Computed values

Compound; Symmetry; Theory; Result
RbKCoH5; Imma; r2SCAN; "mass density 2.58 g cm⁻³; signed distance to the hull of all other phases (positive above) 65 meV atom⁻¹; cohesive energy Ec 2.44 eV atom⁻¹"
rhombohedral Ba2Mg17; No. 166; r2SCAN; "mass density 2.26 g cm⁻³; signed distance to the hull of all other phases (positive above) -7 meV atom⁻¹; cohesive energy Ec 1.81 eV atom⁻¹; DOS at the Fermi level 0.51 per eV per atom"
tetragonal CuAu5; No. 123; r2SCAN; "mass density 17.47 g cm⁻³; signed distance to the hull of all other phases (positive above) 2 meV atom⁻¹; DOS at the Fermi level 0.27 per eV per atom"
trigonal Ce2ZrO6; No. 164; r2SCAN; "mass density 6.85 g cm⁻³; signed distance to the hull of all other phases (positive above) 46 meV atom⁻¹; cohesive energy Ec 7.09 eV atom⁻¹"
tetragonal CsSrBi; No. 129; r2SCAN+rVV10; "mass density 4.84 g cm⁻³; signed distance to the hull of all other phases (positive above) -49 meV atom⁻¹; cohesive energy Ec 2.66 eV atom⁻¹"
Ti6VC; R3m; r2SCAN; "mass density 4.75 g cm⁻³; cohesive energy Ec 5.25 eV atom⁻¹; DOS at the Fermi level 0.992 per eV per atom"
orthorhombic RbPdTlP2; No. 63; r2SCAN; "mass density 5.69 g cm⁻³; signed distance to the hull of all other phases (positive above) 65 meV atom⁻¹; cohesive energy Ec 3.14 eV atom⁻¹"
cubic Cu4TeS3; No. 215; r2SCAN+rVV10; "mass density 5.34 g cm⁻³; signed distance to the hull of all other phases (positive above) 4 meV atom⁻¹; cohesive energy Ec 3.77 eV atom⁻¹; DOS at the Fermi level 0.51 per eV per atom"